Simulation summary

TiNbRu2 [Fm-3m], at 15 GPa / r²SCAN / average Fermi velocity: 3.862 10⁵ m/s
EuPdCdCu [F-43m] / LDA (VWN) / average Fermi velocity: 2.699 10⁵ m/s / maximum atom-resolved spin moment: 6.592 μ_B
L12 Fe3Ni [Pm-3m] / RPBE (remark: doubtful) / average Fermi velocity: 2.631 10⁵ m/s
PtHg [P4/mmm] / PBEsol (remark: doubtful) / average Fermi velocity: 10.38 10⁵ m/s
Ag2InSn [Cmmm], -1% biaxial strain in the (010) plane / PBE / average Fermi velocity: 11.30 10⁵ m/s / E_strained − E_unstrained: 2.704 meV/atom / mean biaxial stress (tension positive): -1.052 GPa
Mo3Ni [Pm-3m], on the lattice of Fe3Ni / PBE / average Fermi velocity: 7.828 10⁵ m/s / maximum atom-resolved spin moment: 0.000 μ_B
YIn3 [Pm-3m], on the lattice of YTl3 / SCAN (remark: doubtful) / average Fermi velocity: 7.281 10⁵ m/s
PdFeGaAl [P4mm] / PBEsol / average Fermi velocity: 5.270 10⁵ m/s